DFT results

bare θ-TaN(0001), ending in Ta, surface Ta atom (bonded to H and 3 N, and to O and C of the adsorbate; level with the adsorbate-free surface's top heavy atom) beside reacted acetic acid (split into C2H3O (on Ta), O (on Ta) and H (on Ta)), coverage 1.12 per nm² / r2SCAN+rVV10 (remark: the surface is metastable, as it has a lower form; other products may be lower) / bond length Ta-H 2.02 Å / shortest bond length Ta-N 2.22 Å / longest bond length Ta-N 2.28 Å / bond length Ta-O (to the adsorbate) 2.25 Å / bond length Ta-C (to the adsorbate) 2.25 Å
clean (110) surface of tantalum, surface Ta atom (bonded to H and 10 Ta; level with the adsorbate-free surface's top heavy atom; one of 3 alike) beside reacted SiH3(NiPr2) (split into C6H14NSi (on Ta) and 3 × H (on Ta)), coverage 0.81 per nm² / r2SCAN+rVV10 (remark: other products may be lower) / bond length Ta-H 2.01 Å / shortest bond length Ta-Ta 2.76 Å / longest bond length Ta-Ta 3.33 Å